Calculated properties

## α-cristobalite SiO2(101) slab bearing 4.9 single silanols (≡Si-OH) per square nanometer of surface, band of the O-H stretch of OH bonded to Hf (the 3rd highest in wavenumber of 3 such; one mode per cell) at the reacting site before the step Hf-O-H* + Zr(NMe2)4 → Hf-O-Zr(NMe2)3* + HNMe2 (earlier: HfCl4 binds at O-H and loses Cl as HCl, then H2O replaces the grafted group's Cl with OH, releasing HCl (three times)), supercell cross-section 1.6 nm²
rev-vdW-DF2 results
mean internuclear distance r of the bonds taking part in the stretch: 0.973 Å